Computed values

[Meep, on r2SCAN] Mg4NiBi (space group C2/c): polarization extinction ratio (PER) of the wire grid at 193 nm = 3.8 dB, wire grid polarizer transmission (193 nm) = 24 %
[Meep, on r2SCAN+D4 with the gap of HSE06] hexagonal P (phosphorus) (space group P63/mmc): polarization extinction ratio (PER) of the wire grid at 193 nm = 26.7 dB, wire grid polarizer transmission (193 nm) = 29 %
[Meep, on r2SCAN with the gap of VASP's G0W0@r2SCAN] rhombohedral Ca3FeRhO6 (space group R-3c), gap: G0W0, wavelength: 193, period: 100, width: 30, height: 200: polarization extinction ratio (PER) of the wire grid at 193 nm = 43.2 dB, wire grid polarizer transmission (193 nm) = 8 %
[Meep, on r2SCAN+rVV10 with the gap of HSE06] rhombohedral bismuth telluride: polarization extinction ratio (PER) of the wire grid at 193 nm = 7.0 dB, wire grid polarizer transmission (193 nm) = 22 %